Simulation summary

## alpha-aluminium oxide, complex formed by a calcium atom occupying an aluminum lattice site and an oxygen vacancy (Ca_Al–V_O), charge +2, spin 1/2, about C1 symmetry, nucleus: Al with 6 O at 1.83 to 1.97 Å, 1.89 Å from the atom with the most spin
DD-PBE0 on HSE06 geometries results
remark: the isotropic part lacks core polarization
isotropic ²⁷Al hyperfine coupling a: -22.8 MHz
axial ²⁷Al hyperfine coupling b (A∥ = a + 2b): 1.14 MHz